Simulation summary

Within transition-state theory on PBEsol, a single Rh adatom at an A step (with a square microfacet), with Sb in every second site of its edge, of Rh(111) (remark: the same calculation in r2SCAN+rVV10 missed its lab check on barriers; the adatom is metastable, as it's lower once it enters or rearranges the surface; the added element's arrangement is assumed) is found to have a single-path rate of adatom descent at the step via the hopping mechanism at 25 °C of 0.99 s⁻¹, a single-path rate of adatom descent at the step via the hopping mechanism at 100 °C of 310 s⁻¹, a single-path rate of adatom descent at the step via the hopping mechanism at 250 °C of 220000 s⁻¹ and a single-path rate of adatom descent at the step via the hopping mechanism at 400 °C of 8.4e+06 s⁻¹.

a single Cu adatom at an Al-substituted close-packed step of Cu(100), with every second edge atom replaced by Al was studied in transition-state theory on r2SCAN+rVV10 (remark: this method missed its lab check on barriers; the added element's arrangement is assumed), where its single-path rate of adatom descent at the step via the hopping mechanism at 25 °C equals 0.79 s⁻¹, its single-path rate of adatom descent at the step via the hopping mechanism at 100 °C equals 280 s⁻¹, its single-path rate of adatom descent at the step via the hopping mechanism at 250 °C equals 230000 s⁻¹ and its single-path rate of adatom descent at the step via the hopping mechanism at 400 °C equals 9.4e+06 s⁻¹.

Within transition-state theory on r2SCAN+rVV10 with PBEsol's prefactor, a single Ru adatom at a B step (with a triangular microfacet), with Ti in every third site of its edge, of Ru(0001) (remark: this method missed its lab check on barriers; the adatom is metastable, as it's lower once it enters or rearranges the surface; the program warned about an electronic state; functionals disagree on its spin; the slab's magnetism may be an artefact; the added element's arrangement is assumed) is found to have a single-path rate of adatom descent at the step via the hopping mechanism at 25 °C of 7.6e-05 s⁻¹, a single-path rate of adatom descent at the step via the hopping mechanism at 100 °C of 0.16 s⁻¹, a single-path rate of adatom descent at the step via the hopping mechanism at 250 °C of 960 s⁻¹ and a single-path rate of adatom descent at the step via the hopping mechanism at 400 °C of 120000 s⁻¹.

Within transition-state theory on PBEsol with r2SCAN+rVV10's prefactor, a single Ir adatom at a close-packed step on Ir(100) (remark: the same calculation in r2SCAN+rVV10 missed its lab check on barriers) is found to have a single-path rate of adatom descent at the step via the hopping mechanism at 25 °C of 2.4e-14 s⁻¹, a single-path rate of adatom descent at the step via the hopping mechanism at 100 °C of 4e-09 s⁻¹, a single-path rate of adatom descent at the step via the hopping mechanism at 250 °C of 0.0035 s⁻¹ and a single-path rate of adatom descent at the step via the hopping mechanism at 400 °C of 7.0 s⁻¹.

a single Mo adatom at an Cu-substituted close-packed step of Mo(110), with every second edge atom replaced by Cu was studied in transition-state theory on PBEsol with r2SCAN+rVV10's prefactor (remark: the same calculation in r2SCAN+rVV10 missed its lab check on barriers; the adatom is metastable, as it's lower once it enters or rearranges the surface; the added element's arrangement is assumed), where its single-path rate of adatom descent at the step via the hopping mechanism at 25 °C equals 5.3e-21 s⁻¹, its single-path rate of adatom descent at the step via the hopping mechanism at 100 °C equals 2.1e-14 s⁻¹, its single-path rate of adatom descent at the step via the hopping mechanism at 250 °C equals 7.3e-07 s⁻¹ and its single-path rate of adatom descent at the step via the hopping mechanism at 400 °C equals 0.011 s⁻¹.

Within transition-state theory on r2SCAN+rVV10 with RPBE's prefactor, a single Ru adatom at an A step (with a square microfacet) of Co(0001) (remark: this method missed its lab check on barriers) is found to have a single-path rate of adatom descent at the step via the hopping mechanism at 25 °C of 5.9e-07 s⁻¹, a single-path rate of adatom descent at the step via the hopping mechanism at 100 °C of 0.0031 s⁻¹, a single-path rate of adatom descent at the step via the hopping mechanism at 250 °C of 53 s⁻¹ and a single-path rate of adatom descent at the step via the hopping mechanism at 400 °C of 12000 s⁻¹.

a stepped Al(100) surface with a single Cu adatom at a close-packed step was studied in transition-state theory on PBEsol with r2SCAN+rVV10's prefactor (remark: the same calculation in r2SCAN+rVV10 missed its lab check on barriers), where its single-path rate of adatom descent at the step via the hopping mechanism at 25 °C equals 8.4e-08 s⁻¹, its single-path rate of adatom descent at the step via the hopping mechanism at 100 °C equals 0.00079 s⁻¹, its single-path rate of adatom descent at the step via the hopping mechanism at 250 °C equals 27 s⁻¹ and its single-path rate of adatom descent at the step via the hopping mechanism at 400 °C equals 8700 s⁻¹.

a single Ag adatom at a close-packed step of W(110) was studied in transition-state theory on RPBE with r2SCAN+rVV10's prefactor (remark: the same calculation in r2SCAN+rVV10 missed its lab check on barriers), where its single-path rate of adatom descent at the step via the hopping mechanism at 25 °C equals 1.2e+07 s⁻¹, its single-path rate of adatom descent at the step via the hopping mechanism at 100 °C equals 1.1e+08 s⁻¹, its single-path rate of adatom descent at the step via the hopping mechanism at 250 °C equals 1.2e+09 s⁻¹ and its single-path rate of adatom descent at the step via the hopping mechanism at 400 °C equals 4.9e+09 s⁻¹.

a single Ag adatom at an A-type step on Ag(111) was studied in transition-state theory on RPBE with r2SCAN+rVV10's prefactor (remark: the same calculation in r2SCAN+rVV10 missed its lab check on barriers), where its single-path rate of adatom descent at the step via the hopping mechanism at 25 °C equals 1e+07 s⁻¹, its single-path rate of adatom descent at the step via the hopping mechanism at 100 °C equals 1.1e+08 s⁻¹, its single-path rate of adatom descent at the step via the hopping mechanism at 250 °C equals 1.7e+09 s⁻¹ and its single-path rate of adatom descent at the step via the hopping mechanism at 400 °C equals 7.5e+09 s⁻¹.

Within transition-state theory on r2SCAN+rVV10 with RPBE's prefactor, the Au monomer at an A step (square microfacet) on Ni(111) (remark: this method missed its lab check on barriers) is found to have a single-path rate of adatom descent at the step via the hopping mechanism at 25 °C of 32000 s⁻¹, a single-path rate of adatom descent at the step via the hopping mechanism at 100 °C of 1e+06 s⁻¹, a single-path rate of adatom descent at the step via the hopping mechanism at 250 °C of 5.3e+07 s⁻¹ and a single-path rate of adatom descent at the step via the hopping mechanism at 400 °C of 4.8e+08 s⁻¹.